Computed values

formula	symmetry	case	theory	remark	result
a-GaZnO (Ga:Zn = 5:1)	-	nearest metal to an H on metal at an O vacancy holding one H (charge -1; with two electrons trapped on metals)	HSE06 ΔSCF on r2SCAN geometries	not checked against measurements; a learned potential made the glass; some sites include a lasting rearrangement of the glass	1σ spread of the Ga 2p core-level binding-energy shift over 21 sites where that atom is Ga 0.27 eV
the reaction CH2C(CH2)NH2* → CH2C(CH2)NH* + H* on Al/Cu-terminated η2-CuAl(001) (axes b < c < a)	-	-	r2SCAN+rVV10//rev-vdW-DF2	the same calculation in rev-vdW-DF2 missed its lab check	ETS − EIS, with the adsorbed reactant as initial state 1.14 eV
rutile titanium(IV) oxide	P4_2/mnm, tetragonal	Cu_Ti defect, total magnetic moment 5 μB for q = +2 and 4 μB for q = +1, metastable configuration at q = +1	DD-r2SCAN	the same atoms are lower as another defect; depends on the cell's size	mass-weighted displacement ΔQ between charge states +2 and +1 3.19 amu^½ Å; largest atomic displacement between the +2 and +1 charge states 0.21 angstrom
a-GaZnO (Ga:Zn = 1:2)	-	O atom (neighbours Zn at 1.97 Å (which has 4 O), Zn at 1.99 Å (4 O), Ga at 2.06 Å (5 O), Zn at 2.11 Å (5 O); 2.62 Å from the defect) at an O vacancy (charge +2; the missing O was bonded to 4 Zn; nearest metals Zn at 2.2 Å, Zn at 2.6 Å, Zn at 3.0 Å, Ga at 3.1 Å and Zn at 3.2 Å), broadening of 1 eV, energy axis shifted so the ZnO peak matches experiment	r2SCAN with a full core hole	such values missed their lab check; a learned potential made the glass	O K-edge absorption onset at a cross section of 0.25 Mb 532.06 eV; spectral centroid Ec of the oxygen K-edge absorption in the range 528 to 548 eV 538.45 eV; O K-edge NEXAFS peak position (1st of 3) 534.2 eV; hν at the 2nd of 3 O K-edge absorption maxima 538.5 eV; oxygen K-edge NEXAFS peak position (3rd peak out of 3) 544.5 eV
adsorbate-free Cu (111) facet	-	surface Cu atom (bonded to 9 Cu, and to Cl of the adsorbate; level with the adsorbate-free surface's top heavy atom; one of 5 alike) beside the adsorbed product of the step WCl5 → WCl4* + Cl*, coverage = 1.14/nm2	r2SCAN on r2SCAN+rVV10 geometries	may be in another magnetic state; the product may have lower forms	atoms-in-molecules (AIM) charge on Cu in the ground state 0.14 e; Bader charge of Cu with the core hole (hole charge included) 0.64 e; initial-state Cu 2p3/2 CLS range over like atoms (max − min) 0.08 eV
reaction Al(CH3CH(CH2)CH3)2(Me-amd)* → Al(CH3CH(CH2)CH3)2* + Me-amd* on Al-terminated Ni2Al3(10-11)	-	Me-amd: N,N'-dimethylacetamidinate	harmonic transition-state theory on rev-vdW-DF2	this method missed its lab check on barriers	log10(kf/s⁻¹) at 200 °C 10.5; log10(kf/s⁻¹) at 300 °C 11.2; log10(kf/s⁻¹) at 400 °C 11.7; log10(k_rev/s⁻¹) at 300 °C, per site at unit coverages 5.8; log10 of the reactive uptake coefficient per gas-surface collision at T = 300 °C 0.0
ferroelectric orthorhombic hafnium(IV) oxide	-	Sr_Hf–Y_Hf complex, charge 0, spin 1/2, about C1 symmetry, nucleus: O with 3 Hf at 2.06 to 2.22 Å and 1 O at 2.33 Å, 2.33 Å from the atom with the most spin	HSE06	a lower, rearranged state exists; the electron may be partly the host's own	¹⁷O hyperfine coupling (Axx + Ayy + Azz)/3 -42.0 MHz; anisotropic ¹⁷O hyperfine coupling constant b (A∥ = a + 2b) -37.8 MHz; ¹⁷O quadrupole coupling constant -3.29 MHz; quadrupolar asymmetry parameter ηQ 0.66; Voronoi spin population of the atom 0.226 electrons; atomic s spin population ρs (PAW sphere) 0.007 electrons
the reaction Rh(EtCp)(CO)2* → Rh(EtCp)(CO)* + CO* on Rh(111) precovered with 7.6 CO per nm²	-	1.57 nm² cell	harmonic transition-state theory on r2SCAN+rVV10//rev-vdW-DF2	the same calculation in rev-vdW-DF2 missed its lab check on clean surfaces' barriers; the slab's lower magnetic state isn't used; may be too fast, as any rise to the separated fragments isn't counted	log10(kf/s⁻¹) at 200 °C 12.4; log10(kf/s⁻¹) at 300 °C 12.4; log10(kf/s⁻¹) at 400 °C 12.5
fivefold-coordinated site on the α-AlF3 (01-12) surface	-	ligand transfer F* + HCl → Cl* + HF, which hands Cl to a top Al atom (originally bonded to 5 F), cell area 1.92 nm²	RPBE//r2SCAN+rVV10	not checked against measurements; the ligand ends on another atom	reaction energy from the most strongly bound state found to the separated products 0.92 eV
Ru	P63/mmc	Al-Ti pair (Al on Ru's site and Ti on Ru's site), 96-site supercell, 2.79 Å apart, on lattice sites 2.71 Å apart, sharing 4 host neighbours	PBEsol on rescaled r2SCAN geometries	the same calculation in r2SCAN missed its lab check on indium's pairs in Cu and Ag	binding energy (positive for attraction) -0.126 eV
AuAl2 (gold dialuminide)	Fm-3m, cubic	manganese diffusing by the vacancy mechanism, substituting for Al, as a complex with a vacant Al site	PBEsol on r2SCAN geometries	the same calculation in r2SCAN missed its lab check	activation energy of diffusion at a fixed vacancy concentration 0.95 eV
GaAs (gallium monoarsenide)	-	Si_As–Si_As complex, charge -1, spin 1/2, about C2v symmetry, nucleus: Ga with 1 Si at 2.38 Å and 3 As at 2.46 to 2.48 Å, 2.38 Å from the atom with the most spin, mean of 4 alike	r2SCAN on HSE06 geometries	probably depends on the cell's size	Voronoi spin population of the atom -0.001 electrons
gaseous RhCp(C2Me2)(CO)	-	name: (2-butyne)(carbonyl)(cyclopentadienyl)rhodium	G0W0@ωB97X-D3(BJ)//ωB97X-D3(BJ)	not checked against measurements	electron binding energy of occupied level 1, numbered downward from the highest with degenerate levels taken together 7.2 eV; electron binding energy of occupied level 2, numbered downward from the highest with degenerate levels taken together 7.9 eV; electron binding energy of occupied level 3, numbered downward from the highest with degenerate levels taken together 8.1 eV; electron binding energy of occupied level 4, numbered downward from the highest with degenerate levels taken together 9.0 eV; electron binding energy of occupied level 5, numbered downward from the highest with degenerate levels taken together 9.2 eV; electron binding energy of occupied level 6, numbered downward from the highest with degenerate levels taken together 10.2 eV
Ga-doped MgZnO2 (Pmc2₁) with 3.12% of the Mg sites replaced by Ga (6.6×10²⁰ cm⁻³)	-	neutral dopants arranged periodically in an ordered alloy, fixed undoped r2SCAN cell, without spin-orbit interaction	LAK on r2SCAN geometries	not checked against measurements	doping-induced valence band edge shift (aligned at the host cores) -0.015 eV; fraction of spectral weight preserved at the valence band edge 96 %; Ga contribution to the valence band maximum 0.0 %; CBM shift upon doping, with host-core alignment -0.091 eV; spectral weight PKm(k) of the conduction band edge state 98 %; Ga contribution to the conduction band minimum 2.4 %
one Nb atom on a substrate-free 1H-MoSe2 single layer with an isolated Se vacancy in the upper atomic plane of Se	-	-	rev-vdW-DF2 on r2SCAN+rVV10 geometries	the same calculation in r2SCAN+rVV10 missed its lab check	depth of the deepest binding site below the free-atom energy (positive if bound) 5.94 eV; energy change from an adatom on the pristine sheet to the most stable site -3.48 eV
adsorbate-free In2O3(111) in the bixbyite structure	-	C atom (bonded to 3 H and C; C-C 1.52 Å) of intact adsorbed iPrOH, coverage = 0.56/nm2	r2SCAN+rVV10	-	bonded C–H distance 1.09 angstrom; Δz above the uppermost heavy atom of the adsorbate-free surface 2.7 angstrom
α-cristobalite SiO2(101) surface with 4.9 single silanol groups per nm²	-	band of the C-C stretch of CH2 bonded to two C (mixed with the rock of CH2 bonded to two C; the 2nd highest in wavenumber of 4 such; one mode per cell) at the reacting site after the step O-H* + Ir(EtCp)(cod) → O-Ir(cod)* + EtCpH (cod = 1,5-cyclooctadiene), simulation cell of 1.6 nm²	PBEsol	not checked against measurements; another conformer than in r2SCAN+rVV10; the product may have lower forms	IIR per cell (E ⊥ surface) 16 km/mol
amorphous Y2Si2O7	-	one N2 molecule, at one cell's lowest site, centred 2.39 Å from the nearest atom of the undisturbed glass, closest contact N to O 2.54 Å	PBE0-D3(BJ) on r2SCAN+rVV10 geometries	not checked against measurements; a learned potential made the glass	incorporation energy relative to the isolated gas species (negative if bound) 0.64 eV
initially bare Pd(111), after adsorbing 1.3 O per nm²	-	removal of one surface atom as PdO(g), 0.79 nm² cell	rev-vdW-DF2//r2SCAN+rVV10	not checked against measurements; an upper bound; its electronic state is in doubt; r2SCAN+rVV10's magnetism here may be an artefact	removal energy of the most easily removed site found, with surface species providing any ligands 6.09 eV
α-aluminum(III) oxide	-	Cd_Al defect, charge +1, spin 1, about C3 symmetry, nucleus: Al with 6 O at 1.85 to 1.98 Å, 1.88 Å from the atom with the most spin, mean of 3 alike	r2SCAN on HSE06 geometries	the isotropic part lacks core polarization	²⁷Al isotropic hyperfine coupling constant -4.17 MHz; b(²⁷Al) = (A∥ − A_iso)/2 0.46 MHz
glassy La2O3	-	reaction La-O + H2O → La-OH + H-O of one molecule with one La-O bond, one representative scissile bond (2.34 Å), attacked La centre bound to 7 O, leaving-group O bound to 4 La at 96°, 102° and 102° to the scissile bond	r2SCAN+rVV10	barely checked against measurements; a learned potential made the glass; other bonds change too; probably about 0.2 eV too low, to judge by coupled cluster on molecules; the search is unsure in glasses with a metal; next to no barrier is left with zero-point energy; the attacked bond doesn't fully break	energy barrier relative to the most stable pre-reaction complex at the bond 0.04 eV
the gas-phase reaction Rh(iPr-amd)(CO)2 → Rh(iPr-amd)(CO) + CO	-	iPr-amd: N,N'-diisopropylacetamidinato	a collision-limit estimate on PBE0-D3(BJ)	not checked against measurements	upper-bound log10 k(p→∞) at 300 °C, with k in s⁻¹ -2.3; upper-bound log10 k(p→∞) at 400 °C, with k in s⁻¹ 0.8
bilayer of WSiGeN4 (N-Ge-N-W-N-Si-N from the bottom) on WSi2N4 in AbBcBbA AcCbCcA stacking	-	anion positions in capital letters, lowest plane first, strained to remove the lattice mismatch	rev-vdW-DF2	not checked against measurements	E − E(AbBcBbA BaAcAaB) 72.71 meV per unit cell; perpendicular distance between facing atomic planes of neighbouring layers 3.427 angstrom; potential step (top vacuum minus bottom vacuum) 534.9 mV
amorphous Ga-Zn oxide (Ga:Zn = 1:5)	-	H atom (of a hydroxyl; nearest O at 0.991 and 1.77 Å; its O has Zn at 1.92 Å (which has 4 O), Zn at 1.95 Å (4 O)) at interstitial H (charge +1; as a hydroxyl; nearest metals Zn at 2.5 Å, Zn at 2.5 Å, Zn at 2.6 Å, Zn at 2.8 Å and Zn at 2.9 Å)	LAK on r2SCAN geometries	such values missed their lab check, which had only other elements; a learned potential made the glass; includes a lasting rearrangement of the glass	NQCC C_Q for ²H 0.214 MHz; ηQ 0.06
glassy GeO2	-	reaction Ge-O + NH3 → Ge-NH2 + H-O of one molecule with one Ge-O bond, at a typical bond (1.76 Å): attacked Ge neighbours O 1.76, O 1.76, O 1.76, O 1.77 Å, leaving O to 2 Ge at 126° to the bond	r2SCAN on r2SCAN+rVV10 geometries	barely checked against measurements; a learned potential made the glass; probably about 0.2 eV too low, to judge by coupled cluster on molecules; the highest of 2 saddles; includes a lasting rearrangement of the glass; a higher saddle may lie on the way	reaction barrier measured from the free molecule and the empty glass 1.04 eV
Si(110), with one H on each top Si atom	-	etch step (*Si)(*SiH)2SiI + HI(g) → (*Si)(*SiH)SiI2 + *SiH2 (HI breaking the Si-Si chain bond), 1.25 nm² cell	RPBE//r2SCAN+rVV10	not checked against measurements	E_ads of the reactant (negative if bound) 0.03 eV; energy change on forming the product from the separated reactants 2.24 eV; product energy relative to the separated reactants at the best site found 2.02 eV
Rh substituting for one Si atom at a depth of 5.0 Å in Ni/Si-terminated NiSi(010)	-	indexed with b < a < c	rev-vdW-DF2	-	height h of Rh above the top atoms of the bare surface -4.81 angstrom; off-site displacement of Rh 0.33 angstrom; nearest Rh–Si separation 2.41 angstrom; nearest Rh–Ni separation 2.45 angstrom; QTAIM charge of Rh -0.43 e; maximum host-atom displacement 0.47 angstrom
Ti3SiC2	P63/mmc	H trapped at a vacancy of Ti, the lowest of the inequivalent Ti sites, H next to 3 Ti, one Si atom moved from its own site to a site of Ti	r2SCAN	-	partial charge on hydrogen from Bader analysis -0.59 e; volume of the H atom's Bader basin 7.3 Å³
a shorted capacitor of wurtzite AlN (0001) between CoAl(110) electrodes	-	8 cation planes thick, CsCl-type CoAl strained to fit the film, abrupt single-domain model, polarized from bottom to top, with one N vacancy in the outermost layer at the top interface, one per 42 Å², neutral cell, planes counted from the interface that the polarization points away from	r2SCAN+rVV10	not checked against measurements	defect-induced band shift in cation layer 7 with respect to the Fermi level -0.18 eV; defect-induced band shift in cation layer 8 with respect to the Fermi level -0.27 eV
the reactant complex of the gas-phase protolysis Ga(CH3)3 + CH3CH2OH → Ga(CH3CH2O)(CH3)2 + CH4	-	singlet	PW6B95-D3(BJ)//ωB97X-D3(BJ)	not checked against measurements	H(298 K) − ΣH(free reactants, 298 K) -48.3 kJ/mol
bare AlN(10-10)	-	F atom (in C5H2F5O2; bonded to C, and to Al of the surface) of reacted hexafluoroacetylacetone (enol) (split into C5H2F5O2 (on Al and N) and F (on Al)), coverage 1.08 per nm²	HSE06 ΔSCF on r2SCAN+rVV10 geometries	its lab check passed, but had no case like this; other products may be lower	binding energy Eb of the fluorine 1s level with respect to the vacuum level of the surface without adsorbates (calibrated to one measured line) 693.06 eV
[Sn(C3H2O4)2]2− in water	-	seesaw, singlet, ligand bound by 4 carboxyl O; ligand, in any protonation state: malonate	ωB97M-V/SMD//B3LYP-D4 with 12 explicit outer waters	-	sum of IAO charges on the outer-shell water molecules -0.53 e